Q: What does ωB97M-V//ωB97X-D3(BJ) give for gas-phase abstraction from SiH2Cl2 by atomic oxygen to form SiHCl2 and OH (remark: this method missed its lab check on activation energies)?
A: The enthalpy barrier at 298 K with respect to the free reactants on the triplet potential energy surface is 3.3 kJ/mol.

Task: estimate the ωB97M(2)//PBE0-D3(BJ) result for the gas-phase reaction SiH3(NC4H8) → SiH2 + pyrrolidine (NC4H8: pyrrolidino) (remark: not checked against measurements; the saddle lies below the separated products).
Answer: H_TS − H_reactants at 298 K, single step 279.3 kJ/mol

Task: estimate the r2SCAN-D4//PBE0-D3(BJ) result for the gas-phase reaction Se(OiPr)2 → Se(OH)(OiPr) + propene (remark: not checked against measurements).
Answer: H_TS − H_reactants at 298 K, single step 197.4 kJ/mol

Q: What does ωB97M-V//ωB97X-D3(BJ) give for the gas-phase reaction SiCl(CH3)3 + SiH(NH2)3 → SiH(CH3)3 + SiCl(NH2)3 (second reactant: a molecular model of a hydride on nitride; surface modeled: silicon nitride) (remark: not checked against measurements)?
A: The activation enthalpy ΔH‡ at 298 K for the singlet pathway from isolated reactants is 141.2 kJ/mol.

Q: What does CCSD(T)//PBE0-D3(BJ) give for the gas-phase reaction Al(CH3CH(CH3)O)(N(CH3)2)2 → Al(CH3CH(CH2)O)(N(CH3)2) + HN(CH3)2 (remark: the same calculation in ωB97M-V missed its lab check on main-group barriers; the saddle lies below the separated products)?
A: The transition-state enthalpy relative to reactants at 298 K, one step is 165.6 kJ/mol.

Task: estimate the ωB97M(2)//PBE0-D3(BJ) result for the gas-phase reaction Rh(Me-amd)(C2H4)2 + NH3 → Rh(NH2)(C2H4)2 + HMe-amd (Me-amd: N,N'-dimethylacetamidinato) (remark: not checked against measurements; the saddle lies below the separated products; the barrier from the reactants' complex may be much higher).
Answer: Δ‡H (one step, 298 K, from separated reactants) 3.9 kJ/mol

Task: estimate the ωB97M(2)//PBE0-D3(BJ) result for the gas-phase reaction BHF2 → BF + HF (remark: the same calculation in ωB97M-V missed its lab check on main-group barriers).
Answer: transition-state enthalpy relative to reactants at 298 K, one step 424.1 kJ/mol

Q: What does r2SCAN-D4//ωB97X-D3(BJ) give for the gas-phase silylation SiF4 + Si2H6 → SiH3SiF3 + SiH3F (remark: not checked against measurements)?
A: The activation enthalpy ΔH‡ at 298 K for the singlet pathway from isolated reactants is 221.2 kJ/mol.